Calculated properties

mBEEF run on tetragonal La2Rh4GaAl3 [P-4m2, #115] finished: DOS near E_F (about ±0.2 eV) = 0.513 states/eV per atom